Computed values

[r²SCAN] tetragonal NdRh₂B₂C (I4/mmm, tetragonal): n(Nd 5d) per atom summed over filled states = 1.8, occupied Nd 5d band center relative to the Fermi level = -3.02 eV, n(Rh 4d) per atom summed over filled states = 8.2, occupied Rh 4d band center relative to the Fermi level = -2.54 eV, n(B 2p) per atom summed over filled states = 2.4, occupied B 2p band center relative to the Fermi level = -4.35 eV
[r²SCAN] PdCu5Ga2 (Pbam): mean atomic volume = 12.6 Å³/atom
[r2SCAN+rVV10] C12H19N3O4 (Pc): energy separation between the two highest valence bands = 0.00 eV
[r2SCAN+rVV10] monoclinic C₁₄H₁₆CdN₂O₆ (P2₁/c, monoclinic): mean Bader basin volume V_Bader of N = 14.3 Å^3, mean Bader basin volume V_Bader of H = 5.2 Å^3, mean Bader basin volume V_Bader of Cd = 14.6 Å^3, mean Bader basin volume V_Bader of C = 9.3 Å^3, mean Bader basin volume V_Bader of O = 17.0 Å^3
[r2SCAN with spin–orbit coupling] RbAcW2O8 (C2/m): magnitude of the valence-band spin splitting = 0.00 meV, k-linear spin-splitting coefficient of the valence band = 0.00 eV Å, conduction-band spin splitting = 0.00 meV, conduction-band spin-splitting coefficient α = 0.00 eV Å
[r²SCAN] rhombohedral Cu₃RhO₆ (R3, rhombohedral): ΔH_f = -0.70 eV per atom
[r²SCAN] Sc4GeSbSe2 (P2/m): electric field gradient (EFG) V_zz at germanium nuclei = 0.48 ×10²¹ V/m², Ge-site field-gradient asymmetry parameter = 0.91, magnitude of the Ge quadrupole coupling constant = 2.26 MHz, highest-frequency Ge NQR line = 0.351 MHz, electric field gradient (EFG) V_zz at antimony nuclei = -1.17 ×10²¹ V/m², Sb-site field-gradient asymmetry parameter = 0.63
[r²SCAN] tetragonal Sr₂Ir₃CuSb₄ (P-4m2, tetragonal): n(Sb 5p) per atom summed over filled states = 3.6, occupied Sb 5p band center relative to the Fermi level = -3.87 eV